Calculated properties

the reaction Ru(PhEt)(chd)(g) + 4 N2H4(g) → Ru(s) + C6H6(g) + 8 HCN(g) + 10 H2(g) (PhEt: ethylbenzene, chd: 1,3-cyclohexadiene) was studied in optB88-vdW//rev-vdW-DF2 (remark: this method missed its lab check, putting depositions too far uphill), where its reaction energy (electronic) equals 8.72 eV, its reaction Gibbs energy at 200 °C with all gaseous species at partial pressures of 1 bar equals -3.47 eV, its reaction Gibbs energy at 300 °C with all gaseous species at partial pressures of 1 bar equals -5.43 eV and its reaction Gibbs energy at 400 °C with all gaseous species at partial pressures of 1 bar equals -7.43 eV.